{"compound": "chalcopyrite CdGeAs2", "system": "(110) facet, 8.4 Å thick", "method": "DFT (PBEsol)", "surface energy per unit area [J/m^2]": 0.57}
{"compound": "β-Si3N4", "space_group": "P63/m", "system": "(0001) surface, 7.2 Å film", "method": "RPBE", "remark": "doubtful: it includes the strain energy of another functional's geometry", "surface energy per unit area [J/m^2]": 2.54, "observed": "Si3N4 (phase not stated): mean surface energy = 1.8 J/m² (clean powder surface)"}
{"compound": "Al1 Fe3", "space_group": "Fm-3m", "system": "(110) facet, 6.0 Å thick", "method": "MEAM (force field)", "surface energy per unit area [J/m^2]": 2.10}
{"compound": "AgInS2", "space_group": "Pna21", "system": "(010) surface, 8.2 Å film", "method": "r2SCAN meta-GGA", "surface energy per unit area [J/m^2]": 0.42}
{"compound": "HfSiO4", "space_group": "I41/amd", "system": "(110) surface, 9.4 Å film", "method": "DFT-LDA", "remark": "doubtful: it includes the strain energy of another functional's geometry", "surface energy per unit area [J/m^2]": 1.77}
{"compound": "C11b MoSi2", "system": "(001) facet, 11.7 Å thick", "method": "DFT-LDA", "surface energy per unit area [J/m^2]": 2.67}
{"compound": "GdPd2P2", "space_group": "I4/mmm", "system": "(100) surface, 4.1 Å film", "method": "DFT (PBE)", "surface energy per unit area [J/m^2]": 1.12}
{"compound": "Pd1 Sc1 Zn1", "space_group": "Cmcm", "system": "(100) facet, 8.5 Å thick", "method": "PET-MAD-S 1.6 (machine-learned potential)", "surface energy per unit area [J/m^2]": 1.60}
{"compound": "3C-GaP", "system": "(110) facet, 9.7 Å thick", "method": "PET-OMat-S+D3(BJ) (machine-learned potential)", "surface energy per unit area [J/m^2]": 1.03, "observed": "surface energy = 1.5 J/m² (single crystal, (110) face, indentation bend fracture)"}
{"compound": "Hf3C2N", "space_group": "I4/mmm", "system": "(001) surface, 13.7 Å film", "method": "MACE-MPA-0 (machine-learned potential)", "surface energy per unit area [J/m^2]": 1.98}
{"compound": "GeSiO4", "space_group": "P21", "system": "(001) surface, 21.1 Å film", "method": "DFT-LDA", "remark": "doubtful: it includes the strain energy of another functional's geometry", "surface energy per unit area [J/m^2]": 1.76}
{"compound": "bcc Mo", "system": "(111) facet, 8.1 Å thick", "method": "spline MEAM (force field)", "surface energy per unit area [J/m^2]": 3.22, "observed": "Mo (Im-3m): mean surface energy = 1.96 J/m² (at melting point)"}
{"compound": "Cu2 Ni1", "space_group": "Fm-3m", "system": "(111) facet, 12.7 Å thick", "method": "vdW-DF-cx", "remark": "doubtful: it includes the strain energy of another functional's geometry", "surface energy per unit area [J/m^2]": 1.34}
{"compound": "Cd2 I1 P1", "space_group": "R3m", "system": "(11-20) facet, 8.7 Å thick", "method": "DFT (PBE)", "remark": "doubtful: it includes the strain energy of another functional's geometry", "surface energy per unit area [J/m^2]": 0.19}
{"compound": "Cd2 Hg2 Te5 Zn1", "space_group": "R3m", "system": "(11-20) facet, 4.6 Å thick", "method": "DFT (PBE)", "surface energy per unit area [J/m^2]": 0.12}
{"compound": "Ag1 Co1", "space_group": "P-6m2", "system": "(11-20) facet, 8.0 Å thick", "method": "r2SCAN meta-GGA", "remark": "doubtful: it includes the strain energy of another functional's geometry", "surface energy per unit area [J/m^2]": 1.18}